Simulation summary

When HfO$_{12}$Sr$_{4}$Ti$_{3}$ (space group Cmmm, no. 65) is calculated with r²SCAN, the mean Bader basin volume (Sr) is 16.0 Å³, the mean Bader basin volume (Hf) is 9.3 Å³, the mean Bader basin volume (Ti) is 6.7 Å³ and the mean Bader basin volume (O) is 13.0 Å³.
When LiTlCdTe2 (space group C2/m) is calculated with r2SCAN+rVV10, the mean Bader basin volume (Li) is 4.0 Å³, the mean Bader basin volume (Tl) is 33.8 Å³, the mean Bader basin volume (Cd) is 23.4 Å³ and the mean Bader basin volume (Te) is 46.0 Å³.
We ran r²SCAN on Ni$_{3}$Pt$_{4}$Rh (space group I4/mmm, no. 139) and found that its mean Bader basin volume (Ni) is 9.9 Å³, its mean Bader basin volume (Rh) is 13.8 Å³ and its mean Bader basin volume (Pt) is 16.2 Å³.
We ran r²SCAN on Na$_{3}$PaS$_{4}$ (space group Cmmm, no. 65) and found that its mean Bader basin volume (Na) is 9.3 Å³, its mean Bader basin volume (Pa) is 18.9 Å³ and its mean Bader basin volume (S) is 34.1 Å³.
We ran r²SCAN on cesium lithium molybdate (space group P6$_{3}$, no. 173) and found that its mean Bader basin volume (Cs) is 36.1 Å³, its mean Bader basin volume (Li) is 3.1 Å³, its mean Bader basin volume (Mo) is 11.4 Å³ and its mean Bader basin volume (O) is 19.5 Å³.
We ran r²SCAN on CoCu$_{2}$PdSc$_{4}$ (space group R$\bar{3}$m, no. 166) and found that its mean Bader basin volume (Sc) is 11.2 Å³, its mean Bader basin volume (Co) is 22.2 Å³, its mean Bader basin volume (Pd) is 26.2 Å³ and its mean Bader basin volume (Cu) is 20.9 Å³.
We ran r²SCAN on AgAs$_{4}$La$_{2}$Rh$_{3}$ (space group P$\bar{4}$m2, no. 115) and found that its mean Bader basin volume (La) is 21.3 Å³, its mean Bader basin volume (Rh) is 18.8 Å³, its mean Bader basin volume (Ag) is 17.9 Å³ and its mean Bader basin volume (As) is 19.0 Å³.
We ran r²SCAN on Bi$_{2}$IrZr$_{4}$ (space group I4/mcm, no. 140) and found that its mean Bader basin volume (Zr) is 17.1 Å³, its mean Bader basin volume (Ir) is 24.2 Å³ and its mean Bader basin volume (Bi) is 37.9 Å³.
When B$_{2}$GdN$_{2}$Rh$_{2}$Yb (space group P4mm, no. 99) is calculated with r²SCAN, the mean Bader basin volume (Gd) is 15.3 Å³, the mean Bader basin volume (Yb) is 14.0 Å³, the mean Bader basin volume (Rh) is 15.9 Å³, the mean Bader basin volume (B) is 5.3 Å³ and the mean Bader basin volume (N) is 15.2 Å³.
We ran r²SCAN on Ca$_{3}$GePt$_{8}$ (space group R3m, no. 160) and found that its mean Bader basin volume (Ca) is 12.7 Å³, its mean Bader basin volume (Pt) is 20.9 Å³ and its mean Bader basin volume (Ge) is 18.4 Å³.
When C$_{16}$H$_{17}$NO$_{3}$S (space group P$\bar{1}$, no. 2) is calculated with r2SCAN+rVV10, the mean Bader basin volume (C) is 9.6 Å³, the mean Bader basin volume (H) is 6.2 Å³, the mean Bader basin volume (O) is 15.5 Å³, the mean Bader basin volume (N) is 12.8 Å³ and the mean Bader basin volume (S) is 26.8 Å³.
We ran r²SCAN on Sr8In2Ge (space group C2/m) and found that its mean Bader basin volume (Sr) is 28.1 Å³, its mean Bader basin volume (In) is 73.3 Å³ and its mean Bader basin volume (Ge) is 65.5 Å³.